{"formula": "C6F4I2", "sg": "P21/c", "case": "at 1 GPa", "xc": "HSE06+D3", "longest C–X distance (X = first-shell neighbor) [Å]": 1.384, "volume change [%]": -9.318}
{"formula": "TaCoSe5", "sg": "Cmcm", "case": "on the lattice of TaCoTe5", "xc": "rVV10", "magnetic moment [μB per atom]": 0.09}
{"formula": "Ta2Au3", "sg": "I4/mmm", "case": "+1% uniaxial strain along [100]", "xc": "vdW-DF3-opt1", "D(E) averaged from about 0.2 eV below to about 0.2 eV above EF [states/eV per atom]": 0.612}
{"formula": "Pd3Sn4", "sg": "R-3m", "xc": "DFT (PBEsol)", "formation energy from the elements [eV/atom]": -0.49}
{"formula": "La2Pd3CuAl4", "sg": "P-4m2", "xc": "PET-OMAD-S (machine-learned potential)", "elastic tensor component C44 [GPa]": 16.56, "νH": 0.460, "isotropic aggregate VP [km/s]": 3.955, "polycrystalline shear wave velocity [km/s]": 1.082, "Debye temperature from elastic constants [K]": 137.6}
{"formula": "Ge2SiC", "sg": "R-3m", "case": "at 0.5 GPa", "xc": "rev-vdW-DF2", "mean atomic volume [Å³ per atom]": 18.1}
{"formula": "PbSnTe2", "sg": "P-1", "case": "P-1 order", "xc": "rev-vdW-DF2", "calculated density [g/cm^3]": 7.329, "average nearest-neighbour interatomic distance [Å]": 2.990, "a [Å]": 8.118, "lattice parameter b [Å]": 8.124, "c-axis length [Å]": 9.045}
{"formula": "Pd5Ag2Te", "sg": "I4mm", "xc": "DFT (r2SCAN)", "a [Å]": 6.740, "c-axis length [Å]": 5.835, "calculated density [g/cm^3]": 10.97, "average nearest-neighbour interatomic distance [Å]": 2.657, "d_min(Ag–first shell) [Å]": 2.795, "longest Ag–X distance (X = first-shell neighbor) [Å]": 2.917}
{"formula": "BaIrPtO6", "sg": "P312", "case": "-0.5% biaxial strain in the (0001) plane", "xc": "r2SCAN+rVV10", "highest spin magnetic moment among all atomic sites [μ_B]": 1.376}
{"formula": "ScNb4Fe5", "sg": "P4/mmm", "case": "+2.4% uniaxial strain along [100], other dimensions held", "xc": "DFT (r2SCAN)", "magnetic moment [μB per atom]": 0.38}
{"formula": "TlInS", "sg": "C2/m", "xc": "DFT (PBEsol)", "mean atomic volume [Å³ per atom]": 26.8}
{"formula": "RhNiCu3Al5", "sg": "P4mm", "case": "+2% biaxial strain in the (100) plane, other dimensions held", "xc": "HSEsol", "calculated Eg [eV]": 0.00}
{"formula": "Sr2RhCdN", "sg": "P4/mmm", "case": "-2% uniaxial strain along [001]", "xc": "DFT (r2SCAN)", "mean atomic volume [Å³ per atom]": 22.7}
{"formula": "Rh3Te4", "sg": "C2/m", "case": "on the lattice of Ti3Te4", "xc": "DFT (PBEsol)", "D(E) averaged from about 0.2 eV below to about 0.2 eV above EF [states/eV per atom]": 0.399}
{"formula": "SrCu4Sn", "sg": "F-43m", "xc": "hybrid DFT (HSE06)", "calculated Eg [eV]": 0.41}
{"formula": "cesium hexafluorosilicate (Cs2SiF6)", "sg": "Fm-3m", "xc": "sX-LDA", "calculated direct band gap [eV]": 9.307}
{"formula": "Sr2CdZnO2S2", "sg": "P3m1", "xc": "BLYP", "formation energy from the elements [eV/atom]": -2.07}
{"formula": "Mg3Cd2ZnSe6", "sg": "P3m1", "xc": "PET-OMat-S (machine-learned potential)", "bulk modulus [GPa]": 46}
{"formula": "Hf3SSe3Te2", "sg": "P3m1", "xc": "r2SCAN+D3(BJ)", "mean atomic volume [Å³ per atom]": 26.4}
{"formula": "SrCu4Sn2", "sg": "I4/mcm", "xc": "vdW-DF3-opt1", "D(E) averaged from about 0.4 eV below to about 0.4 eV above EF [states/eV per atom]": 0.289}
{"formula": "Ag2HgGeSSe3", "sg": "Cm", "xc": "PET-OMAD-S+D3(BJ) (machine-learned potential)", "shear modulus (VRH average) [GPa]": 12.44, "polycrystalline Young's modulus (Hill) [GPa]": 34.22, "νH": 0.375, "isotropic aggregate VP [km/s]": 3.067, "polycrystalline shear wave velocity [km/s]": 1.373, "Debye temperature from elastic constants [K]": 160.2}
{"formula": "Ba3RuO6", "sg": "C2/m", "xc": "GAM", "magnetic moment [μB per atom]": 0.20}
{"formula": "SiCl4", "sg": "I-43m", "case": "at 1 GPa", "xc": "r2SCAN+rVV10", "mh* (harmonic average over directions) [mₑ]": 1.652, "median of the optical transition energies [eV]": 10.80}
{"formula": "MnFeCo3Ni3", "sg": "P4mm", "case": "+3.6% biaxial strain in the (001) plane", "xc": "DFT (PBEsol)", "εzz (z normal to the (001) plane) [%]": -4.067}